Calculations on Se (P3121) with r2SCAN+rVV10 yield an electron band mass of 0.21 m_0.